Relaxed structures from a DFT study of these cases:
- a 2-atom Fe cluster on Ir(111)
- a single Fe adatom on Ir(111)
- a 3-atom Fe cluster on Ir(111)
- a 4-atom Fe cluster on Ir(111)
- a 5-atom Fe cluster on Ir(111)
- a 6-atom Fe cluster on Ir(111)

They can include metastable forms and reference structures, such as a clean host or a free molecule. Learned potentials proposed many of the starting structures, and made any amorphous part.

A slab (FeIr64, net moment 3.9 μB), relaxed in r2SCAN+rVV10 with the first 32 atoms held:
65
Lattice="10.8442 0 0 5.4221 9.3913 0 0 0 25.1" pbc="T T F"
Ir 1.356 0.783 2
Ir 4.067 0.783 2
Ir 6.778 0.783 2
Ir 9.489 0.783 2
Ir 2.711 3.13 2
Ir 5.422 3.13 2
Ir 8.133 3.13 2
Ir 10.844 3.13 2
Ir 4.067 5.478 2
Ir 6.778 5.478 2
Ir 9.489 5.478 2
Ir 12.2 5.478 2
Ir 5.422 7.826 2
Ir 8.133 7.826 2
Ir 10.844 7.826 2
Ir 13.555 7.826 2
Ir 2.711 1.565 4.214
Ir 5.422 1.565 4.214
Ir 8.133 1.565 4.214
Ir 10.844 1.565 4.214
Ir 4.067 3.913 4.214
Ir 6.778 3.913 4.214
Ir 9.489 3.913 4.214
Ir 12.2 3.913 4.214
Ir 5.422 6.261 4.214
Ir 8.133 6.261 4.214
Ir 10.844 6.261 4.214
Ir 13.555 6.261 4.214
Ir 6.778 8.609 4.214
Ir 9.489 8.609 4.214
Ir 12.2 8.609 4.214
Ir 14.911 8.609 4.214
Ir 2.712 -0.001 6.396
Ir 5.422 0 6.388
Ir 8.132 -0.001 6.396
Ir 1.363 2.352 6.395
Ir 4.071 2.355 6.395
Ir 6.773 2.355 6.395
Ir 9.48 2.352 6.395
Ir 2.719 4.696 6.395
Ir 5.422 4.695 6.405
Ir 8.124 4.696 6.395
Ir 10.844 4.696 6.396
Ir 4.07 7.036 6.395
Ir 6.773 7.036 6.395
Ir 9.488 7.043 6.388
Ir 12.2 7.043 6.388
Ir 5.422 9.382 6.395
Ir 1.353 0.784 8.566
Ir 4.063 0.775 8.565
Ir 6.781 0.774 8.565
Ir 9.491 0.784 8.566
Ir 2.697 3.122 8.571
Ir 5.422 3.06 8.611
Ir 8.147 3.122 8.571
Ir 10.844 3.128 8.566
Ir 4.006 5.513 8.611
Ir 6.838 5.513 8.61
Ir 9.496 5.478 8.565
Ir 12.191 5.478 8.565
Ir 5.422 7.842 8.571
Ir 8.137 7.833 8.565
Ir 10.844 7.826 8.561
Ir 13.55 7.833 8.565
Fe 5.423 4.697 10.396

A slab (FeIr64, net moment 4.2 μB), relaxed in r2SCAN+rVV10 with the first 32 atoms held:
65
Lattice="10.8442 0 0 5.4221 9.3913 0 0 0 25.1" pbc="T T F"
Ir 1.356 0.783 2
Ir 4.067 0.783 2
Ir 6.778 0.783 2
Ir 9.489 0.783 2
Ir 2.711 3.13 2
Ir 5.422 3.13 2
Ir 8.133 3.13 2
Ir 10.844 3.13 2
Ir 4.067 5.478 2
Ir 6.778 5.478 2
Ir 9.489 5.478 2
Ir 12.2 5.478 2
Ir 5.422 7.826 2
Ir 8.133 7.826 2
Ir 10.844 7.826 2
Ir 13.555 7.826 2
Ir 2.711 1.565 4.214
Ir 5.422 1.565 4.214
Ir 8.133 1.565 4.214
Ir 10.844 1.565 4.214
Ir 4.067 3.913 4.214
Ir 6.778 3.913 4.214
Ir 9.489 3.913 4.214
Ir 12.2 3.913 4.214
Ir 5.422 6.261 4.214
Ir 8.133 6.261 4.214
Ir 10.844 6.261 4.214
Ir 13.555 6.261 4.214
Ir 6.778 8.609 4.214
Ir 9.489 8.609 4.214
Ir 12.2 8.609 4.214
Ir 14.911 8.609 4.214
Ir 5.423 -0.001 6.393
Ir 8.137 0.003 6.395
Ir 10.84 0.004 6.395
Ir 4.066 2.349 6.392
Ir 6.782 2.351 6.392
Ir 9.488 2.354 6.399
Ir 12.194 2.35 6.392
Ir 5.427 4.697 6.395
Ir 8.138 4.692 6.399
Ir 10.838 4.692 6.399
Ir 13.55 4.697 6.394
Ir 4.066 7.043 6.389
Ir 6.779 7.038 6.395
Ir 9.488 7.038 6.392
Ir 12.198 7.038 6.394
Ir 8.131 9.39 6.393
Ir 1.36 0.78 8.563
Ir 4.067 0.783 8.564
Ir 6.773 0.781 8.564
Ir 9.488 0.764 8.575
Ir 2.715 3.127 8.563
Ir 5.418 3.127 8.563
Ir 8.089 3.105 8.616
Ir 10.888 3.105 8.616
Ir 4.066 5.478 8.564
Ir 6.761 5.487 8.575
Ir 9.489 5.529 8.616
Ir 12.215 5.487 8.575
Ir 5.422 7.826 8.564
Ir 8.134 7.831 8.563
Ir 10.843 7.831 8.563
Ir 13.555 7.826 8.564
Fe 9.488 3.913 10.431

A slab (FeIr64, net moment 3.5 μB), relaxed in RPBE with the first 32 atoms held:
65
Lattice="10.9924 0 0 5.4962 9.5197 0 0 0 25.4431" pbc="T T F"
Ir 1.375 0.794 2.027
Ir 4.122 0.794 2.027
Ir 6.871 0.794 2.027
Ir 9.619 0.794 2.027
Ir 2.748 3.173 2.027
Ir 5.496 3.173 2.027
Ir 8.244 3.173 2.027
Ir 10.992 3.173 2.027
Ir 4.122 5.553 2.027
Ir 6.871 5.553 2.027
Ir 9.619 5.553 2.027
Ir 12.367 5.553 2.027
Ir 5.496 7.933 2.027
Ir 8.244 7.933 2.027
Ir 10.992 7.933 2.027
Ir 13.74 7.933 2.027
Ir 2.748 1.586 4.272
Ir 5.496 1.586 4.272
Ir 8.244 1.586 4.272
Ir 10.992 1.586 4.272
Ir 4.122 3.966 4.272
Ir 6.871 3.966 4.272
Ir 9.619 3.966 4.272
Ir 12.367 3.966 4.272
Ir 5.496 6.347 4.272
Ir 8.244 6.347 4.272
Ir 10.992 6.347 4.272
Ir 13.74 6.347 4.272
Ir 6.871 8.727 4.272
Ir 9.619 8.727 4.272
Ir 12.367 8.727 4.272
Ir 15.115 8.727 4.272
Ir 2.749 -0.001 6.479
Ir 5.496 0 6.472
Ir 8.243 -0.001 6.479
Ir 1.382 2.384 6.477
Ir 4.128 2.388 6.481
Ir 6.865 2.388 6.481
Ir 9.611 2.384 6.477
Ir 2.758 4.761 6.481
Ir 5.496 4.76 6.49
Ir 8.235 4.761 6.481
Ir 10.992 4.761 6.479
Ir 4.126 7.131 6.481
Ir 6.866 7.131 6.481
Ir 9.618 7.14 6.472
Ir 12.367 7.139 6.472
Ir 5.496 9.511 6.477
Ir 1.371 0.795 8.678
Ir 4.119 0.786 8.678
Ir 6.873 0.786 8.678
Ir 9.621 0.795 8.678
Ir 5.496 3.097 8.731
Ir 2.732 3.164 8.684
Ir 8.261 3.164 8.684
Ir 10.992 3.17 8.678
Ir 4.056 5.591 8.731
Ir 6.936 5.591 8.731
Ir 9.626 5.554 8.678
Ir 12.358 5.554 8.678
Ir 8.249 7.939 8.678
Ir 10.993 7.933 8.674
Ir 13.736 7.939 8.678
Ir 5.496 7.952 8.684
Fe 5.496 4.76 10.514

A slab (Fe2Ir64, net moment 7.6 μB), relaxed in r2SCAN+rVV10 with the first 32 atoms held:
66
Lattice="10.8442 0 0 5.4221 9.3913 0 0 0 25.1" pbc="T T F"
Ir 1.356 0.783 2
Ir 4.067 0.783 2
Ir 6.778 0.783 2
Ir 9.489 0.783 2
Ir 2.711 3.13 2
Ir 5.422 3.13 2
Ir 8.133 3.13 2
Ir 10.844 3.13 2
Ir 4.067 5.478 2
Ir 6.778 5.478 2
Ir 9.489 5.478 2
Ir 12.2 5.478 2
Ir 5.422 7.826 2
Ir 8.133 7.826 2
Ir 10.844 7.826 2
Ir 13.555 7.826 2
Ir 2.711 1.565 4.214
Ir 5.422 1.565 4.214
Ir 8.133 1.565 4.214
Ir 10.844 1.565 4.214
Ir 4.067 3.913 4.214
Ir 6.778 3.913 4.214
Ir 9.489 3.913 4.214
Ir 12.2 3.913 4.214
Ir 5.422 6.261 4.214
Ir 8.133 6.261 4.214
Ir 10.844 6.261 4.214
Ir 13.555 6.261 4.214
Ir 6.778 8.609 4.214
Ir 9.489 8.609 4.214
Ir 12.2 8.609 4.214
Ir 14.911 8.609 4.214
Ir 5.413 0 6.394
Ir 8.134 0.001 6.392
Ir 1.359 2.337 6.394
Ir 4.063 2.344 6.394
Ir 6.777 2.348 6.387
Ir 9.488 2.346 6.392
Ir 2.718 4.692 6.396
Ir 5.424 4.7 6.394
Ir 8.129 4.703 6.394
Ir 10.838 4.698 6.395
Ir 4.078 7.045 6.394
Ir 6.781 7.048 6.405
Ir 12.195 7.048 6.395
Ir 9.476 7.051 6.404
Ir 5.436 9.383 6.4
Ir 8.131 9.386 6.405
Ir 1.3 0.832 8.612
Ir 4.124 0.817 8.607
Ir 6.783 0.783 8.563
Ir 9.476 0.79 8.565
Ir 2.711 3.144 8.57
Ir 5.423 3.13 8.563
Ir 8.136 3.125 8.563
Ir 10.841 3.138 8.564
Ir 6.776 5.411 8.607
Ir 4.055 5.472 8.57
Ir 9.506 5.459 8.567
Ir 12.202 5.477 8.565
Ir 5.352 7.85 8.612
Ir 8.189 7.794 8.639
Ir 10.869 7.82 8.567
Ir 13.547 7.825 8.564
Fe 2.658 0.015 10.452
Fe 6.737 7.081 10.452

A slab (Fe2Ir64, net moment 6.9 μB), relaxed in RPBE with the first 32 atoms held:
66
Lattice="10.9924 0 0 5.4962 9.5197 0 0 0 25.4431" pbc="T T F"
Ir 1.375 0.794 2.027
Ir 4.122 0.794 2.027
Ir 6.871 0.794 2.027
Ir 9.619 0.794 2.027
Ir 2.748 3.173 2.027
Ir 5.496 3.173 2.027
Ir 8.244 3.173 2.027
Ir 10.992 3.173 2.027
Ir 4.122 5.553 2.027
Ir 6.871 5.553 2.027
Ir 9.619 5.553 2.027
Ir 12.367 5.553 2.027
Ir 5.496 7.933 2.027
Ir 8.244 7.933 2.027
Ir 10.992 7.933 2.027
Ir 13.74 7.933 2.027
Ir 2.748 1.586 4.272
Ir 5.496 1.586 4.272
Ir 8.244 1.586 4.272
Ir 10.992 1.586 4.272
Ir 4.122 3.966 4.272
Ir 6.871 3.966 4.272
Ir 9.619 3.966 4.272
Ir 12.367 3.966 4.272
Ir 5.496 6.347 4.272
Ir 8.244 6.347 4.272
Ir 10.992 6.347 4.272
Ir 13.74 6.347 4.272
Ir 6.871 8.727 4.272
Ir 9.619 8.727 4.272
Ir 12.367 8.727 4.272
Ir 15.115 8.727 4.272
Ir 5.487 0.001 6.479
Ir 8.245 0.001 6.476
Ir 1.378 2.367 6.479
Ir 4.119 2.374 6.481
Ir 6.869 2.38 6.471
Ir 9.618 2.379 6.476
Ir 2.755 4.756 6.476
Ir 5.5 4.766 6.481
Ir 8.239 4.768 6.479
Ir 10.986 4.761 6.476
Ir 4.135 7.143 6.479
Ir 6.875 7.145 6.489
Ir 9.604 7.148 6.489
Ir 12.362 7.144 6.476
Ir 5.511 9.512 6.486
Ir 8.243 9.513 6.49
Ir 1.313 0.847 8.733
Ir 4.179 0.826 8.732
Ir 6.873 0.794 8.677
Ir 9.604 0.802 8.678
Ir 2.748 3.189 8.683
Ir 5.498 3.172 8.677
Ir 8.245 3.171 8.677
Ir 10.99 3.182 8.676
Ir 4.108 5.545 8.683
Ir 6.87 5.488 8.732
Ir 9.639 5.534 8.679
Ir 12.37 5.551 8.677
Ir 8.306 7.898 8.745
Ir 11.02 7.925 8.679
Ir 13.732 7.931 8.676
Ir 5.42 7.959 8.733
Fe 2.677 0.011 10.575
Fe 6.825 7.195 10.574

A slab (Fe3Ir64, net moment 11.2 μB), relaxed in r2SCAN+rVV10 with the first 32 atoms held:
67
Lattice="10.8442 0 0 5.4221 9.3913 0 0 0 25.1" pbc="T T F"
Ir 1.356 0.783 2
Ir 4.067 0.783 2
Ir 6.778 0.783 2
Ir 9.489 0.783 2
Ir 2.711 3.13 2
Ir 5.422 3.13 2
Ir 8.133 3.13 2
Ir 10.844 3.13 2
Ir 4.067 5.478 2
Ir 6.778 5.478 2
Ir 9.489 5.478 2
Ir 12.2 5.478 2
Ir 5.422 7.826 2
Ir 8.133 7.826 2
Ir 10.844 7.826 2
Ir 13.555 7.826 2
Ir 2.711 1.565 4.214
Ir 5.422 1.565 4.214
Ir 8.133 1.565 4.214
Ir 10.844 1.565 4.214
Ir 4.067 3.913 4.214
Ir 6.778 3.913 4.214
Ir 9.489 3.913 4.214
Ir 12.2 3.913 4.214
Ir 5.422 6.261 4.214
Ir 8.133 6.261 4.214
Ir 10.844 6.261 4.214
Ir 13.555 6.261 4.214
Ir 6.778 8.609 4.214
Ir 9.489 8.609 4.214
Ir 12.2 8.609 4.214
Ir 14.911 8.609 4.214
Ir 2.708 0.005 6.393
Ir 5.422 0 6.399
Ir 8.137 0.005 6.393
Ir 10.844 0.015 6.406
Ir 4.061 2.348 6.393
Ir 6.784 2.348 6.393
Ir 9.491 2.349 6.399
Ir 12.197 2.349 6.399
Ir 5.422 4.696 6.392
Ir 8.146 4.688 6.406
Ir 10.844 4.692 6.399
Ir 13.542 4.688 6.407
Ir 4.067 7.043 6.392
Ir 6.777 7.043 6.392
Ir 9.491 7.038 6.393
Ir 12.197 7.038 6.393
Ir 1.371 0.722 8.614
Ir 9.474 0.722 8.616
Ir 4.078 0.776 8.57
Ir 6.767 0.776 8.57
Ir 2.771 3.148 8.615
Ir 5.422 3.129 8.564
Ir 8.073 3.148 8.616
Ir 10.844 3.13 8.575
Ir 4.074 5.483 8.566
Ir 6.77 5.482 8.567
Ir 9.443 5.522 8.614
Ir 12.245 5.521 8.615
Ir 5.422 7.817 8.567
Ir 8.134 7.826 8.564
Ir 10.845 7.839 8.57
Ir 13.554 7.827 8.564
Fe 9.539 2.377 10.509
Fe 12.15 2.377 10.509
Fe 10.845 4.639 10.509

A slab (Fe3Ir64, net moment 10.3 μB), relaxed in r2SCAN+rVV10 with the first 32 atoms held:
67
Lattice="10.8442 0 0 5.4221 9.3913 0 0 0 25.1" pbc="T T F"
Ir 1.356 0.783 2
Ir 4.067 0.783 2
Ir 6.778 0.783 2
Ir 9.489 0.783 2
Ir 2.711 3.13 2
Ir 5.422 3.13 2
Ir 8.133 3.13 2
Ir 10.844 3.13 2
Ir 4.067 5.478 2
Ir 6.778 5.478 2
Ir 9.489 5.478 2
Ir 12.2 5.478 2
Ir 5.422 7.826 2
Ir 8.133 7.826 2
Ir 10.844 7.826 2
Ir 13.555 7.826 2
Ir 2.711 1.565 4.214
Ir 5.422 1.565 4.214
Ir 8.133 1.565 4.214
Ir 10.844 1.565 4.214
Ir 4.067 3.913 4.214
Ir 6.778 3.913 4.214
Ir 9.489 3.913 4.214
Ir 12.2 3.913 4.214
Ir 5.422 6.261 4.214
Ir 8.133 6.261 4.214
Ir 10.844 6.261 4.214
Ir 13.555 6.261 4.214
Ir 6.778 8.609 4.214
Ir 9.489 8.609 4.214
Ir 12.2 8.609 4.214
Ir 14.911 8.609 4.214
Ir -0.001 0 6.394
Ir 2.711 0.003 6.381
Ir 5.423 0 6.394
Ir 8.133 0.006 6.395
Ir 1.358 2.346 6.381
Ir 4.064 2.346 6.38
Ir 6.779 2.358 6.399
Ir 9.488 2.358 6.399
Ir 2.711 4.697 6.394
Ir 5.432 4.691 6.399
Ir 8.133 4.696 6.404
Ir 10.835 4.691 6.399
Ir 4.072 7.04 6.395
Ir 6.786 7.037 6.399
Ir 9.48 7.038 6.399
Ir 12.195 7.041 6.395
Ir 1.358 0.784 8.559
Ir 4.064 0.785 8.559
Ir 6.77 0.767 8.568
Ir 9.497 0.767 8.568
Ir 2.712 3.127 8.559
Ir 5.4 3.117 8.609
Ir 8.134 3.063 8.648
Ir 10.866 3.118 8.609
Ir 4.049 5.479 8.568
Ir 6.72 5.513 8.647
Ir 9.548 5.513 8.646
Ir 12.217 5.48 8.568
Ir 5.413 7.841 8.568
Ir 10.854 7.841 8.568
Ir 13.556 7.826 8.566
Ir 8.134 7.851 8.609
Fe 6.86 3.961 10.568
Fe 9.392 3.962 10.568
Fe 8.127 6.153 10.568

A slab (Fe3Ir64, net moment 10.3 μB), relaxed in RPBE with the first 32 atoms held:
67
Lattice="10.9924 0 0 5.4962 9.5197 0 0 0 25.4431" pbc="T T F"
Ir 1.375 0.794 2.027
Ir 4.122 0.794 2.027
Ir 6.871 0.794 2.027
Ir 9.619 0.794 2.027
Ir 2.748 3.173 2.027
Ir 5.496 3.173 2.027
Ir 8.244 3.173 2.027
Ir 10.992 3.173 2.027
Ir 4.122 5.553 2.027
Ir 6.871 5.553 2.027
Ir 9.619 5.553 2.027
Ir 12.367 5.553 2.027
Ir 5.496 7.933 2.027
Ir 8.244 7.933 2.027
Ir 10.992 7.933 2.027
Ir 13.74 7.933 2.027
Ir 2.748 1.586 4.272
Ir 5.496 1.586 4.272
Ir 8.244 1.586 4.272
Ir 10.992 1.586 4.272
Ir 4.122 3.966 4.272
Ir 6.871 3.966 4.272
Ir 9.619 3.966 4.272
Ir 12.367 3.966 4.272
Ir 5.496 6.347 4.272
Ir 8.244 6.347 4.272
Ir 10.992 6.347 4.272
Ir 13.74 6.347 4.272
Ir 6.871 8.727 4.272
Ir 9.619 8.727 4.272
Ir 12.367 8.727 4.272
Ir 15.115 8.727 4.272
Ir 2.743 0.006 6.479
Ir 5.496 0 6.479
Ir 8.249 0.006 6.479
Ir 10.993 0.014 6.491
Ir 4.114 2.381 6.479
Ir 6.878 2.381 6.479
Ir 9.622 2.382 6.483
Ir 12.363 2.382 6.483
Ir 5.496 4.761 6.476
Ir 8.256 4.753 6.491
Ir 10.993 4.756 6.483
Ir 13.729 4.753 6.491
Ir 4.123 7.139 6.476
Ir 6.87 7.139 6.476
Ir 9.621 7.132 6.479
Ir 12.364 7.132 6.479
Ir 1.39 0.733 8.737
Ir 9.603 0.733 8.737
Ir 4.135 0.786 8.683
Ir 6.857 0.786 8.684
Ir 2.808 3.19 8.737
Ir 5.496 3.173 8.678
Ir 8.184 3.19 8.737
Ir 10.993 3.173 8.669
Ir 4.129 5.557 8.679
Ir 6.864 5.557 8.679
Ir 9.574 5.597 8.737
Ir 12.412 5.597 8.737
Ir 5.497 7.926 8.679
Ir 8.245 7.934 8.678
Ir 10.992 7.948 8.683
Ir 13.74 7.933 8.678
Fe 9.679 2.415 10.632
Fe 12.306 2.415 10.633
Fe 10.993 4.689 10.632

A slab (Fe4Ir64, net moment 7.2 μB), relaxed in r2SCAN+rVV10 with the first 32 atoms held:
68
Lattice="10.8442 0 0 5.4221 9.3913 0 0 0 25.1" pbc="T T F"
Ir 1.356 0.783 2
Ir 4.067 0.783 2
Ir 6.778 0.783 2
Ir 9.489 0.783 2
Ir 2.711 3.13 2
Ir 5.422 3.13 2
Ir 8.133 3.13 2
Ir 10.844 3.13 2
Ir 4.067 5.478 2
Ir 6.778 5.478 2
Ir 9.489 5.478 2
Ir 12.2 5.478 2
Ir 5.422 7.826 2
Ir 8.133 7.826 2
Ir 10.844 7.826 2
Ir 13.555 7.826 2
Ir 2.711 1.565 4.214
Ir 5.422 1.565 4.214
Ir 8.133 1.565 4.214
Ir 10.844 1.565 4.214
Ir 4.067 3.913 4.214
Ir 6.778 3.913 4.214
Ir 9.489 3.913 4.214
Ir 12.2 3.913 4.214
Ir 5.422 6.261 4.214
Ir 8.133 6.261 4.214
Ir 10.844 6.261 4.214
Ir 13.555 6.261 4.214
Ir 6.778 8.609 4.214
Ir 9.489 8.609 4.214
Ir 12.2 8.609 4.214
Ir 14.911 8.609 4.214
Ir 5.421 -0.001 6.391
Ir 1.36 2.346 6.395
Ir 9.489 2.348 6.399
Ir 4.067 2.36 6.407
Ir 6.774 2.353 6.391
Ir 2.713 4.697 6.388
Ir 5.425 4.702 6.401
Ir 8.124 4.702 6.397
Ir 10.845 4.701 6.395
Ir 4.074 7.043 6.401
Ir 6.769 7.039 6.414
Ir 9.482 7.042 6.394
Ir 12.21 7.037 6.407
Ir 5.423 9.381 6.397
Ir 8.129 9.386 6.394
Ir 13.558 9.385 6.392
Ir 1.355 0.796 8.568
Ir 4.071 0.778 8.566
Ir 6.776 0.782 8.563
Ir 9.483 0.804 8.566
Ir 2.698 3.075 8.615
Ir 5.434 3.076 8.62
Ir 8.149 3.115 8.566
Ir 10.833 3.124 8.571
Ir 4.054 5.471 8.57
Ir 9.5 5.471 8.568
Ir 12.145 5.494 8.615
Ir 10.843 7.832 8.566
Ir 8.189 7.858 8.615
Ir 13.514 7.863 8.62
Ir 6.83 5.43 8.651
Ir 5.406 7.895 8.652
Fe 2.729 4.706 10.519
Fe 5.305 4.704 10.55
Fe 6.795 7.053 10.467
Fe 4.015 6.938 10.55

A slab (Fe4Ir64, net moment 12.7 μB), relaxed in r2SCAN+rVV10 with the first 32 atoms held:
68
Lattice="10.8442 0 0 5.4221 9.3913 0 0 0 25.1" pbc="T T F"
Ir 1.356 0.783 2
Ir 4.067 0.783 2
Ir 6.778 0.783 2
Ir 9.489 0.783 2
Ir 2.711 3.13 2
Ir 5.422 3.13 2
Ir 8.133 3.13 2
Ir 10.844 3.13 2
Ir 4.067 5.478 2
Ir 6.778 5.478 2
Ir 9.489 5.478 2
Ir 12.2 5.478 2
Ir 5.422 7.826 2
Ir 8.133 7.826 2
Ir 10.844 7.826 2
Ir 13.555 7.826 2
Ir 2.711 1.565 4.214
Ir 5.422 1.565 4.214
Ir 8.133 1.565 4.214
Ir 10.844 1.565 4.214
Ir 4.067 3.913 4.214
Ir 6.778 3.913 4.214
Ir 9.489 3.913 4.214
Ir 12.2 3.913 4.214
Ir 5.422 6.261 4.214
Ir 8.133 6.261 4.214
Ir 10.844 6.261 4.214
Ir 13.555 6.261 4.214
Ir 6.778 8.609 4.214
Ir 9.489 8.609 4.214
Ir 12.2 8.609 4.214
Ir 14.911 8.609 4.214
Ir 0 0 6.388
Ir 4.06 2.344 6.398
Ir 6.785 2.344 6.398
Ir 9.491 2.352 6.396
Ir 12.197 2.352 6.396
Ir 5.422 4.704 6.398
Ir 8.139 4.699 6.389
Ir 10.844 4.703 6.407
Ir 13.55 4.699 6.389
Ir 6.783 7.043 6.396
Ir 9.495 7.04 6.407
Ir 12.194 7.04 6.407
Ir 14.905 7.043 6.396
Ir 8.136 9.387 6.396
Ir 10.844 9.385 6.39
Ir 13.553 9.387 6.396
Ir 1.353 0.781 8.566
Ir 4.065 0.798 8.567
Ir 6.78 0.798 8.567
Ir 9.491 0.781 8.566
Ir 2.723 3.121 8.567
Ir 5.423 3.131 8.566
Ir 8.121 3.121 8.567
Ir 10.845 3.084 8.613
Ir 9.437 5.449 8.617
Ir 12.252 5.449 8.617
Ir 4.081 5.472 8.567
Ir 6.764 5.473 8.567
Ir 5.422 7.829 8.566
Ir 8.093 7.849 8.613
Ir 13.595 7.849 8.613
Ir 10.845 7.886 8.618
Fe 10.845 4.776 10.569
Fe 9.558 7.003 10.569
Fe 12.131 7.004 10.57
Fe 10.844 6.261 12.386

A slab (Fe4Ir64, net moment 13.6 μB), relaxed in r2SCAN+rVV10 with the first 32 atoms held:
68
Lattice="10.8442 0 0 5.4221 9.3913 0 0 0 25.1" pbc="T T F"
Ir 1.356 0.783 2
Ir 4.067 0.783 2
Ir 6.778 0.783 2
Ir 9.489 0.783 2
Ir 2.711 3.13 2
Ir 5.422 3.13 2
Ir 8.133 3.13 2
Ir 10.844 3.13 2
Ir 4.067 5.478 2
Ir 6.778 5.478 2
Ir 9.489 5.478 2
Ir 12.2 5.478 2
Ir 5.422 7.826 2
Ir 8.133 7.826 2
Ir 10.844 7.826 2
Ir 13.555 7.826 2
Ir 2.711 1.565 4.214
Ir 5.422 1.565 4.214
Ir 8.133 1.565 4.214
Ir 10.844 1.565 4.214
Ir 4.067 3.913 4.214
Ir 6.778 3.913 4.214
Ir 9.489 3.913 4.214
Ir 12.2 3.913 4.214
Ir 5.422 6.261 4.214
Ir 8.133 6.261 4.214
Ir 10.844 6.261 4.214
Ir 13.555 6.261 4.214
Ir 6.778 8.609 4.214
Ir 9.489 8.609 4.214
Ir 12.2 8.609 4.214
Ir 14.911 8.609 4.214
Ir 2.711 0.009 6.399
Ir 5.43 0.004 6.391
Ir 8.133 0.008 6.405
Ir 10.837 0.004 6.391
Ir 4.072 2.348 6.395
Ir 6.785 2.344 6.407
Ir 9.482 2.344 6.407
Ir 12.194 2.348 6.395
Ir 2.711 4.696 6.387
Ir 5.425 4.692 6.394
Ir 8.133 4.686 6.392
Ir 10.842 4.692 6.394
Ir 6.771 7.039 6.399
Ir 9.496 7.039 6.399
Ir 12.203 7.048 6.395
Ir 14.908 7.048 6.395
Ir 6.724 0.748 8.624
Ir 9.543 0.748 8.624
Ir 1.372 0.777 8.567
Ir 4.051 0.777 8.567
Ir 2.711 3.133 8.564
Ir 5.377 3.158 8.611
Ir 8.133 3.194 8.636
Ir 10.89 3.158 8.611
Ir 4.065 5.478 8.564
Ir 6.775 5.495 8.567
Ir 9.492 5.495 8.567
Ir 12.202 5.478 8.564
Ir 5.437 7.815 8.567
Ir 8.133 7.827 8.566
Ir 10.83 7.815 8.567
Ir 13.555 7.777 8.617
Fe 8.133 0.03 10.546
Fe 6.793 2.313 10.541
Fe 9.475 2.313 10.54
Fe 8.134 1.663 12.358

A slab (Fe4Ir64, net moment 6.6 μB), relaxed in RPBE with the first 32 atoms held:
68
Lattice="10.9924 0 0 5.4962 9.5197 0 0 0 25.4431" pbc="T T F"
Ir 1.375 0.794 2.027
Ir 4.122 0.794 2.027
Ir 6.871 0.794 2.027
Ir 9.619 0.794 2.027
Ir 2.748 3.173 2.027
Ir 5.496 3.173 2.027
Ir 8.244 3.173 2.027
Ir 10.992 3.173 2.027
Ir 4.122 5.553 2.027
Ir 6.871 5.553 2.027
Ir 9.619 5.553 2.027
Ir 12.367 5.553 2.027
Ir 5.496 7.933 2.027
Ir 8.244 7.933 2.027
Ir 10.992 7.933 2.027
Ir 13.74 7.933 2.027
Ir 2.748 1.586 4.272
Ir 5.496 1.586 4.272
Ir 8.244 1.586 4.272
Ir 10.992 1.586 4.272
Ir 4.122 3.966 4.272
Ir 6.871 3.966 4.272
Ir 9.619 3.966 4.272
Ir 12.367 3.966 4.272
Ir 5.496 6.347 4.272
Ir 8.244 6.347 4.272
Ir 10.992 6.347 4.272
Ir 13.74 6.347 4.272
Ir 6.871 8.727 4.272
Ir 9.619 8.727 4.272
Ir 12.367 8.727 4.272
Ir 15.115 8.727 4.272
Ir 1.38 2.379 6.478
Ir 4.123 2.392 6.494
Ir 6.865 2.386 6.477
Ir 9.619 2.38 6.479
Ir 2.751 4.761 6.473
Ir 5.499 4.767 6.486
Ir 8.235 4.766 6.481
Ir 10.995 4.766 6.478
Ir 4.13 7.139 6.486
Ir 6.863 7.136 6.5
Ir 9.611 7.139 6.481
Ir 12.377 7.135 6.494
Ir 5.497 9.508 6.482
Ir 8.24 9.514 6.481
Ir 10.99 9.519 6.476
Ir 13.744 9.512 6.477
Ir 1.374 0.81 8.681
Ir 4.127 0.788 8.682
Ir 6.869 0.792 8.677
Ir 9.613 0.816 8.678
Ir 2.735 3.119 8.735
Ir 5.51 3.122 8.739
Ir 8.262 3.157 8.678
Ir 10.981 3.166 8.683
Ir 4.106 5.544 8.665
Ir 9.633 5.545 8.681
Ir 12.313 5.568 8.735
Ir 10.99 7.939 8.682
Ir 8.298 7.964 8.743
Ir 13.703 7.97 8.739
Ir 6.925 5.5 8.767
Ir 5.477 8.007 8.767
Fe 2.786 4.782 10.648
Fe 6.854 7.13 10.596
Fe 5.385 4.83 10.688
Fe 4.128 7.008 10.689
